Calculated properties

We ran DFT-r2SCAN on tetragonal Sc2Ru2Ga intermetallic [No. 127] and found that its number of 4p electrons per gallium atom in filled states is 2.3 and its barycentre of the filled part of the Ga 4p band referenced to the Fermi energy is -3.09 eV.
We ran DFT-r2SCAN on orthorhombic zirconium iridium nitride Zr4IrN2 [No. 63] and found that its number of 4d electrons per zirconium atom in filled states is 2.7, its barycentre of the filled part of the Zr 4d band referenced to the Fermi energy is -2.84 eV, its number of 5d electrons per iridium atom in filled states is 7.9, its barycentre of the filled part of the Ir 5d band referenced to the Fermi energy is -3.32 eV, its number of 2p electrons per nitrogen atom in filled states is 4.1 and its barycentre of the filled part of the N 2p band referenced to the Fermi energy is -4.81 eV.
We ran r2SCAN+U on rhombohedral magnesium nickel oxide MgNiO2 [No. 166] and found that its number of 3d electrons per nickel atom in filled states is 8.2, its VBM-referenced center of mass of the occupied Ni 3d partial DOS is -2.58 eV, its number of 2p electrons per oxygen atom in filled states is 5.4 and its VBM-referenced center of mass of the occupied O 2p partial DOS is -2.80 eV.
We ran DFT-r2SCAN on orthorhombic La2MgCo2 intermetallic [No. 71] and found that its number of 5d electrons per lanthanum atom in filled states is 2.6, its barycentre of the filled part of the La 5d band referenced to the Fermi energy is -1.76 eV, its number of 4f electrons per lanthanum atom in filled states is 0.2, its barycentre of the filled part of the La 4f band referenced to the Fermi energy is -1.22 eV, its number of 3d electrons per cobalt atom in filled states is 7.9 and its barycentre of the filled part of the Co 3d band referenced to the Fermi energy is -1.83 eV.
We ran r2SCAN+U on triclinic Ca5Y7Al16Cr2Si2O48 [No. 1] and found that its number of 4d electrons per yttrium atom in filled states is 1.1, its VBM-referenced center of mass of the occupied Y 4d partial DOS is -3.01 eV, its number of 3p electrons per aluminum atom in filled states is 0.7, its VBM-referenced center of mass of the occupied Al 3p partial DOS is -3.68 eV, its number of 3d electrons per chromium atom in filled states is 3.9 and its VBM-referenced center of mass of the occupied Cr 3d partial DOS is -3.57 eV.
We ran DFT-r2SCAN on tetragonal LaRu2GeAs [No. 107] and found that its number of 4p electrons per arsenic atom in filled states is 3.3 and its barycentre of the filled part of the As 4p band referenced to the Fermi energy is -4.53 eV.
We ran DFT-r2SCAN on monoclinic strontium ytterbium americium oxide Sr2YbAmO6 [No. 14] and found that its number of 5d electrons per ytterbium atom in filled states is 1.2, its VBM-referenced center of mass of the occupied Yb 5d partial DOS is -2.98 eV, its number of 4f electrons per ytterbium atom in filled states is 13, its VBM-referenced center of mass of the occupied Yb 4f partial DOS is -1.44 eV, its number of 6d electrons per americium atom in filled states is 1.5 and its VBM-referenced center of mass of the occupied Am 6d partial DOS is -3.32 eV.
When orthorhombic barium iron indium oxide Ba2FeInO5 [No. 74] is calculated with r2SCAN+U, the number of 5p electrons per indium atom in filled states is 0.7, the VBM-referenced center of mass of the occupied In 5p partial DOS is -3.22 eV, the number of 2p electrons per oxygen atom in filled states is 5.2 and the VBM-referenced center of mass of the occupied O 2p partial DOS is -2.07 eV.
We ran DFT-r2SCAN on FeNi3Pd4 [C2/m] and found that its number of 3d electrons per iron atom in filled states is 6.4, its barycentre of the filled part of the Fe 3d band referenced to the Fermi energy is -3.79 eV, its number of 3d electrons per nickel atom in filled states is 8.8, its barycentre of the filled part of the Ni 3d band referenced to the Fermi energy is -1.91 eV, its number of 4d electrons per palladium atom in filled states is 9.3 and its barycentre of the filled part of the Pd 4d band referenced to the Fermi energy is -3.36 eV.
When orthorhombic sodium indium tin chloride Na2InSnCl5 [No. 36] is calculated with r2SCAN+rVV10, the number of 5s electrons per indium atom in filled states is 1.9, the VBM-referenced center of mass of the occupied In 5s partial DOS is -2.15 eV, the number of 5p electrons per indium atom in filled states is 0.8, the number of 5s electrons per tin atom in filled states is 1.9, the VBM-referenced center of mass of the occupied Sn 5s partial DOS is -5.04 eV and the number of 5p electrons per tin atom in filled states is 1.4.
We ran r2SCAN+U on CrGeSbO6 [P42nm] and found that its number of 3d electrons per chromium atom in filled states is 4.0, its VBM-referenced center of mass of the occupied Cr 3d partial DOS is -2.15 eV, its number of 4s electrons per germanium atom in filled states is 0.6, its VBM-referenced center of mass of the occupied Ge 4s partial DOS is -8.66 eV, its number of 4p electrons per germanium atom in filled states is 0.9 and its VBM-referenced center of mass of the occupied Ge 4p partial DOS is -5.61 eV.
We ran DFT-r2SCAN on tetragonal Cu3Au5 intermetallic [No. 123] and found that its number of 3d electrons per copper atom in filled states is 9.8, its barycentre of the filled part of the Cu 3d band referenced to the Fermi energy is -2.51 eV, its number of 5d electrons per gold atom in filled states is 9.8 and its barycentre of the filled part of the Au 5d band referenced to the Fermi energy is -4.66 eV.
When tetragonal Mn2Rh5GeB2 [No. 127] is calculated with DFT-r2SCAN, the number of 3d electrons per manganese atom in filled states is 5.4, the barycentre of the filled part of the Mn 3d band referenced to the Fermi energy is -3.24 eV, the number of 4d electrons per rhodium atom in filled states is 8.3, the barycentre of the filled part of the Rh 4d band referenced to the Fermi energy is -3.34 eV, the number of 4s electrons per germanium atom in filled states is 1.3 and the barycentre of the filled part of the Ge 4s band referenced to the Fermi energy is -10.21 eV.
When tetragonal yttrium titanium platinum germanide Y2TiPt3Ge4 [No. 115] is calculated with DFT-r2SCAN, the number of 4d electrons per yttrium atom in filled states is 2.0, the barycentre of the filled part of the Y 4d band referenced to the Fermi energy is -2.82 eV, the number of 3d electrons per titanium atom in filled states is 2.9, the barycentre of the filled part of the Ti 3d band referenced to the Fermi energy is -1.81 eV, the number of 5d electrons per platinum atom in filled states is 8.9 and the barycentre of the filled part of the Pt 5d band referenced to the Fermi energy is -4.15 eV.
When tetragonal lanthanum ruthenium germanide LaRuGe [No. 129] is calculated with DFT-r2SCAN, the number of 4s electrons per germanium atom in filled states is 1.3, the barycentre of the filled part of the Ge 4s band referenced to the Fermi energy is -9.00 eV, the number of 4p electrons per germanium atom in filled states is 2.8 and the barycentre of the filled part of the Ge 4p band referenced to the Fermi energy is -3.00 eV.
When monoclinic CaHfGeO5 [No. 15] is calculated with DFT-r2SCAN, the number of 2p electrons per oxygen atom in filled states is 5.1 and the VBM-referenced center of mass of the occupied O 2p partial DOS is -2.05 eV.